Compound  Space group  System  Theory  Remark  Result
C<sub>8</sub>H<sub>8</sub>OSe<sub>2</sub>  P-1, no. 2  at 1 GPa  LDA  -  directionally averaged hole effective mass (harmonic mean) 2.135 m_0
CsAgSe  Cmcm, no. 63  -  HSE06  -  CBM effective mass 0.45 m_0
Y<sub>2</sub>Ir<sub>2</sub>Co  Immm, no. 71  -  N12  -  N(E) within ~0.2 eV of E<sub>F</sub> 1.070 states/eV per atom; DOS spin polarization near E<sub>F</sub> -41.87 %; largest single-site spin moment (m<sub>max</sub>) 1.008 Bohr magnetons
YCo<sub>2</sub>Si<sub>2</sub>  Fmmm, no. 69  on the lattice of UCo2Si2  PBEsol+SOC  -  N(E) within ~0.4 eV of E<sub>F</sub> 0.631 states/eV per atom
Mg<sub>4</sub>La<sub>4</sub>BiP<sub>3</sub>O<sub>2</sub>  Amm2, no. 38  -  LDA  -  N(E) within ~0.4 eV of E<sub>F</sub> 0.457 states/eV per atom
MgPb4S3Se2  I4/mmm  -  PBEsol  doubtful  directionally averaged hole effective mass (harmonic mean) 0.158 m_0
TiPtPb  F-43m, no. 216  on the lattice of HfPtPb  vdW-DF3-opt2  -  calculated lowest direct bandgap 1.215 eV
TiNiCu<sub>2</sub>  P2<sub>1</sub>/m, no. 11  +1% biaxial strain in the (001) plane  r2SCAN  -  calculated E<sub>g</sub> 0.00 eV